Formula & Symmetry & System & Functional & Remark & Result \\
\hline
TaPd$_3$TeSe$_7$ & Pm, monoclinic & +2.4% [001] uniaxial strain & r2SCAN+D3(BJ) & doubtful & first-shell Pd bond distance (max.) 3.260 angstrom \\
PdCo$_4$Fe$_3$ & Pm, monoclinic & under biaxial strain of +0.75% in the (001) plane & PBEsol & - & first-shell Pd bond distance (max.) 3.006 angstrom; out-of-plane strain normal to (001) -1.145 % \\
InPd$_4$Ni & Cmmm, orthorhombic & - & r2SCAN & - & first-shell Pd bond distance (max.) 2.834 angstrom \\
Pd$_4$Mn & P$\bar{1}$, triclinic & -0.5% [010] uniaxial strain & r2SCAN & - & first-shell Pd bond distance (max.) 2.786 angstrom; average Poisson strain 0.179 % \\
Ni$_2$PdHfSi$_4$ & Pm, monoclinic & +2.4% [001] uniaxial strain & PBEsol & - & first-shell Pd bond distance (max.) 3.182 angstrom; average Poisson strain -1.130 % \\
Pd5AuBi4 & Immm & at 8 GPa & r2SCAN & - & first-shell Pd bond distance (max.) 2.845 angstrom; relative volume variation -6.476 % \\
Pt2Pd5 & C2/m & -1% biaxial strain in the (001) plane & r2SCAN & - & first-shell Pd bond distance (max.) 2.822 angstrom; out-of-plane strain normal to (001) 1.446 % \\
PdNb2Te6 & C2/m & -4.5% uniaxial strain along [010] & r2SCAN+rVV10 & - & first-shell Pd bond distance (max.) 2.650 angstrom; average Poisson strain 1.007 % \\
La4NiPdN4 & Cmmm & +3.6% biaxial strain in the (001) plane & r2SCAN & - & first-shell Pd bond distance (max.) 2.141 angstrom; out-of-plane strain normal to (001) -2.297 % \\
Pd$_3$Si$_4$ & C2/m, monoclinic & under biaxial strain of +2% in the (100) plane & r2SCAN & - & first-shell Pd bond distance (max.) 2.748 angstrom; out-of-plane strain normal to (100) -2.099 % \\
Pd$_3$Ti & Pmmn, orthorhombic & under biaxial strain of -1.5% in the (001) plane & r2SCAN & - & first-shell Pd bond distance (max.) 2.848 angstrom; out-of-plane strain normal to (001) 1.589 % \\
PdZrHfS$_6$ & P1, triclinic & under biaxial strain of -2% in the (010) plane & HSE06+D3 & - & first-shell Pd bond distance (max.) 2.344 angstrom; out-of-plane strain normal to (010) 2.924 % \\